DFT results

We ran PBE on Hg2SSe (space group R-3m, no. 166) and found that its lowest zone-center optical phonon frequency (negative if imaginary) is -114.5 cm⁻¹.

When a sheet of InSbSeTe2 (on the lattice of BiSbSeTe2) is calculated with MACE-MPA-0 (machine-learned potential), the lowest zone-center optical phonon frequency (negative if imaginary) is -28.93 cm⁻¹.

We ran PBE+D3(BJ) on ZnHgSeTe (space group R3m) and found that its lowest zone-center optical phonon frequency (negative if imaginary) is 12.63 cm⁻¹.

We ran GFN1-xTB (tight binding) on wurtzite gallium(III) arsenide (space group P63mc, no. 186) (-2.4% uniaxial deformation along [1-100]) and found that its lowest zone-center optical phonon frequency (negative if imaginary) is 45.08 cm⁻¹.